Computed values

- a-Si3N4 surface bearing 4.3 NH2 groups and 4.3 NH groups per nm², reaction MoOF4 → MoOF3* + F* (opening one of the surface's Si-N bonds), simulation cell cross-section 1.16 nm²: rev-vdW-DF2//r2SCAN+rVV10 (remark: not checked against measurements; its edge-sharing tetrahedra may be unusually reactive; one patch of a glass that a learned potential made; the slab has a lower form) reaction energy to the adsorbed products, relative to the separated reactants -1.45 eV
- amorphous indium-zinc oxide (1:5 In:Zn), Zn atom (bonded to 4 O; 3.55 Å from the defect) at interstitial H (charge +1; as a hydroxyl; nearest metals Zn at 2.4 Å, Zn at 2.4 Å, Zn at 2.4 Å, Zn at 2.5 Å and Zn at 2.5 Å): r²SCAN (remark: not checked against measurements; a learned potential made the glass; without the cell's charged background, about 0.2 eV higher per unit of positive charge; with the core hole its sign may differ) Zn 1s binding energy shift in the initial-state approximation, relative to the Zn mean in the pristine film 0.02 eV, Zn 1s BE shift (initial state only, same atom, defective minus pristine) -0.03 eV
- one Pb atom on free-standing graphene with a single C vacancy: HSE06+rVV10 on r2SCAN+rVV10 geometries (remark: the same calculation in r2SCAN+rVV10 missed its lab check) E_sheet + E_free atom − E_sheet+atom at the most stable site 3.70 eV, transition-state energy for penetration relative to the free atom 1.83 eV, energy of the lowest-energy site referenced to the adatom on the pristine sheet -3.24 eV, energy at the through-sheet saddle point with respect to an adatom on the defect-free sheet 2.29 eV
- hafnon (HfSiO4), P substituting for Si, charge -2, spin 1/2, about C1 symmetry, nucleus: O with 1 Si at 1.67 Å and 2 Hf at 2.10 to 2.12 Å, 2.72 Å from the atom with the most spin: HSE06 (remark: this charge is never the stable one) smallest-magnitude principal value of the ¹⁷O hyperfine tensor -15.4 MHz, intermediate-magnitude principal value of the ¹⁷O hyperfine tensor -15.6 MHz, oxygen-17 hyperfine interaction tensor eigenvalue farthest from zero -21.4 MHz, core contribution to the ¹⁷O Fermi contact term 1.12 MHz
- amorphous gallium-zinc oxide (5:1 Ga:Zn), Ga atom (neighbours O at 1.82, 1.85, 1.87 and 1.87 Å; nearest metal Ga at 2.79 Å; 4.12 Å from the defect) at an O vacancy (charge +1; the missing O was bonded to 3 Ga; nearest metals Ga at 1.6 Å, Ga at 2.3 Å, Ga at 2.5 Å, Ga at 2.9 Å and Ga at 3.3 Å): HSE06 on r2SCAN geometries (remark: a learned potential made the glass; it may ionize in a larger cell; this form is never the stable one in HSE06) site-projected s spin magnetisation (PAW sphere) 0.007 electrons, l = 1 projected spin population in the atom's PAW augmentation sphere 0.004 electrons, d-orbital spin population in the atom's PAW sphere 0.001 electrons
- H/Si(001)-(2×1) with rebonded SB-type steps, reaction GeH2(g) + H* → GeH3* (insertion in a surface bond) at a surface Si atom that is rebonded to a step, periodic surface cell, 4.73 nm²: transition-state theory on r2SCAN+rVV10 (remark: not checked against measurements) log k (base 10, s⁻¹) referenced to the adsorbed state, T = 400 °C 11.3, log k (base 10, s⁻¹) referenced to the adsorbed state, T = 600 °C 11.6, log k (base 10, s⁻¹) referenced to the adsorbed state, T = 800 °C 11.8, log k (base 10, s⁻¹) referenced to the adsorbed state, T = 1000 °C 12.0
- Cu(111) slab, initially bare, with Cl surface coverage of 13.7 atoms per square nanometre, reaction 1/2 Cl2(g) → Cl(surface), 0.66 nm^2 surface supercell: RPBE//r2SCAN+rVV10 (remark: r2SCAN+rVV10 missed its lab check; a rebuilt layer, which a real surface needn't reach) average reaction energy from zero to this coverage -1.03 eV, coverage-averaged reaction energy, 9.1 nm⁻² → this coverage -1.00 eV
- the gas-phase ion-pair formation e⁻ + MeC≡CMe → CH3CCCH2⁺ + H⁻ + e⁻, parent molecule: 2-butyne: r2SCAN-D4//ωB97X-D3(BJ) (remark: not checked against measurements) minimum energy thermochemically required for the reaction at 0 K 10.77 eV
- gaseous MoCl3(OiPr)⁻, quartet, anion of: trichloro(isopropoxo)molybdenum: PBE0-D3(BJ)//ωB97X-D3(BJ) (remark: the doublet is spin-contaminated, so the true gap may differ much) electronic energy of the doublet relative to the quartet 0.56 eV
- reaction Zr(NH2)4(g) + e⁻ → Zr(NH2)3⁺(g) + NH2(g) + 2e⁻: CCSD(T)//ωB97X-D3(BJ) (remark: not checked against measurements) minimum energy thermochemically required for the reaction at 0 K 10.07 eV
- Co (P63/mmc), interstitial O (O_i) diffusion, ferromagnetic, in the fastest direction, nearly isotropic: RPBE + harmonic transition-state theory (remark: this method missed its lab check on diffusivities) log₁₀[D(100 °C)/(m² s⁻¹)] -17.9, log₁₀[D(400 °C)/(m² s⁻¹)] -12.7, log₁₀[D(800 °C)/(m² s⁻¹)] -10.3, effective activation energy of diffusivity, −k_B d(ln D)/d(1/T), at 400 °C 0.86 eV, log₁₀[D₀/(m² s⁻¹)] at 400 °C -6.3
- electron-impact dissociative attachment of WF2(OH) gas forming WF(OH) and F⁻: CCSD(T)//ωB97X-D3(BJ) (remark: not checked against measurements; a ground state's spin is unsure) minimum energy thermochemically required for the reaction at 0 K 1.92 eV